Simulation summary

the gas-phase ligand exchange TaCp(CO)4 + AlH3 → TaH(CO)4 + AlH2Cp by PW6B95-D3(BJ)//ωB97X-D3(BJ) (remark: not checked against measurements) => TS enthalpy at 298 K relative to separated reactants (singlet pathway, step 1 of 2) 53.9 kJ/mol
gas-phase silylation Ir(cod)Cp + SiH4 → Ir(SiH3)(cod) + CpH, cod: 1,5-cyclooctadiene by r²SCAN-D4//ωB97X-D3(BJ) (remark: not checked against measurements; a lower saddle may exist) => TS enthalpy at 298 K relative to separated reactants (singlet pathway, step 2 of 2) 102.7 kJ/mol
gas-phase reaction Si(OCH3)3(CH2CH2CH3) + cyclo[NHSiH2NHSiH2] → Si(OCH3)2(CH2CH2CH3)(NHSiH2NHSiH2OCH3), second reactant: a molecular model of a silazane ring of two Si; surface modeled: silicon nitride by PBE0-D3(BJ)//ωB97X-D3(BJ) (remark: not checked against measurements; a structure keeps a stray imaginary mode; a lower saddle may exist) => TS enthalpy at 298 K relative to separated reactants (singlet pathway, step 2 of 2) 8.8 kJ/mol
the gas-phase oxidative addition W(CO)5 + HBr → WHBr(CO)5 by r²SCAN-D4//ωB97X-D3(BJ) (remark: the same calculation in ωB97M-V missed its lab check on activation energies; part of the path wasn't followed, so the barrier may be higher) => TS enthalpy at 298 K relative to separated reactants (singlet pathway, step 2 of 2) -56.8 kJ/mol
gas-phase ligand exchange Rh(EtCp)(CO)2 + AlCl3 → RhCl(CO)2 + Al(EtCp)Cl2 by r²SCAN-D4//ωB97X-D3(BJ) (remark: not checked against measurements) => TS enthalpy at 298 K relative to separated reactants (singlet pathway, step 2 of 2) 2.3 kJ/mol
exchange reaction ReCl$_{5}$(g) + BH$_{3}$(g) → ReHCl$_{4}$(g) + BH$_{2}$Cl(g) by ωB97M-V//ωB97X-D3(BJ) (ωB97X-V for some structures) (remark: not checked against measurements; strong spin-orbit coupling is left out) => H(TS) − H(separated reactants) at 298 K for triplet step 1 of 2 -7.2 kJ/mol
gas-phase oxidative addition Ru(cymene) + HF → RuH(cymene)F, cymene: p-cymene by r²SCAN-D4//ωB97X-D3(BJ) (ωB97X-V for some structures) (remark: the same calculation in ωB97M-V missed its lab check on activation energies; one step's saddle wasn't found in DFT) => TS enthalpy at 298 K relative to separated reactants (singlet pathway, step 2 of 2) -1.2 kJ/mol
gas-phase ligand exchange Rh(C2H4)2(acac) + GeH4 → RhH(C2H4)2 + GeH3OC(CH3)(CHC(CH3)(O)), acac: acetylacetonate by r²SCAN-D4//ωB97X-D3(BJ) (remark: not checked against measurements; a far lower saddle may exist) => TS enthalpy at 298 K relative to separated reactants (singlet pathway, step 1 of 2) 24.3 kJ/mol
gas-phase reaction MoH2Cp2 + Si(CH3)(OSiH3)3 → MoH2(CH3)Cp + Si(OSiH3)3(cyclo[CHCHCHCHCH]), second reactant: a molecular model of a methyl; surface modeled: a low-k organosilicate by PW6B95-D3(BJ)//ωB97X-D3(BJ) (remark: not checked against measurements) => TS enthalpy at 298 K relative to separated reactants (singlet pathway, step 2 of 2) 290.3 kJ/mol
gas-phase ligand exchange Hf(N(CH3)2)3Cp + BH3 → HfH(N(CH3)2)2Cp + BH2N(CH3)2 by ωB97M-V//ωB97X-D3(BJ) (remark: not checked against measurements) => TS enthalpy at 298 K relative to separated reactants (singlet pathway, step 2 of 2) -121.8 kJ/mol
gas-phase ligand-exchange reaction RhCl₃ + SiH₂Cl₂ → RhHCl₂ + SiHCl₃ by ωB97M-V//ωB97X-D3(BJ) (remark: not checked against measurements; DFT didn't confirm the whole path; a ground state's spin is unsure; part of the path wasn't followed, so the barrier may be higher) => ΔH‡ at 298 K, triplet, vs. separated reactants -35.2 kJ/mol
exchange reaction ReF$_{6}$(g) + AlI$_{3}$(g) → ReF$_{5}$I(g) + AlFI$_{2}$(g) by ωB97M-V//ωB97X-D3(BJ) (remark: not checked against measurements; strong spin-orbit coupling is left out) => relative enthalpy of the transition state at 298 K, doublet path, step 1/2, versus separated reactants 3.7 kJ/mol